First-principles data

Within DD-PBE0 on HSE06 geometries, an Au-on-Al substitution (Au(Al)) in wurtzite aluminium nitride (charge -1, spin 1/2, about C3v symmetry, nucleus: Al with 4 N at 1.84 to 1.91 Å, 3.09 Å from the atom with the most spin, mean of 3 alike) is found to have an e²qQ/h of ²⁷Al of -3.10 MHz and a net unpaired spin inside the atomic Voronoi polyhedron of 0.004 electrons.